Computed values

Compound & System & Functional & Remark & Energy of the heaped or upright form less the flat-lying form [eV] \\
\hline
Au_5 on clean GaN(10$\bar{1}$0) & unreacted with the surface & GGA-PBEsol & the same calculation in r2SCAN+rVV10 missed its lab check; a larger cell may hold a lower, longer shape; the flat form isn't level & -0.49 \\